Simulation summary

diamond (carbon), Ga_C center; HSE06; minimum Ga–C interatomic distance in charge state +1 1.77 Å; gallium displacement from the lattice site in the +1 charge state 0.04 Å; minimum Ga–C interatomic distance in charge state 0 1.76 Å; gallium displacement from the lattice site in the 0 charge state 0.04 Å